single W adatom on one layer of pseudomorphic Zn on Cu(100) by transition-state theory on r2SCAN+rVV10 (remark: not checked against measurements; the adatom is metastable, as it's lower once it enters or rearranges the surface; functionals disagree on its spin; the added element's arrangement is assumed; the prefactor is assumed, and may be tenfold off) → rate per path of exchange with a surface atom (25 °C) 3.7e+10 s⁻¹, rate per path of exchange with a surface atom (100 °C) 8.3e+10 s⁻¹